Calculated properties

- electron-impact fragmentation of SnH(OH)3 gas into the cation Sn(OH)3⁺ and the atomic anion H⁻: CCSD(T)//ωB97X-D3(BJ) (remark: not checked against measurements) 0 K thermochemical threshold energy 10.40 eV
- the gas-phase dissociative ionization e⁻ + Fe(CO)3 → Fe(CO)2⁺ + CO + 2 e⁻: PBE0-D3(BJ)//ωB97X-D3(BJ) (remark: not checked against measurements) 0 K thermochemical threshold energy 7.91 eV